Simulation summary

* La3RhTe2 [I4/mmm]: r2SCAN+rVV10 volume 31.8 Å³/atom
* La<sub>2</sub>Ru<sub>3</sub> [Fdd2]: r²SCAN volume 22.3 Å³/atom
* LaAu2Sb [Pmmn]: r²SCAN volume 24.2 Å³/atom
* C<sub>14</sub>H<sub>16</sub>O<sub>4</sub>S [P-1]: r2SCAN+rVV10 volume 8.8 Å³/atom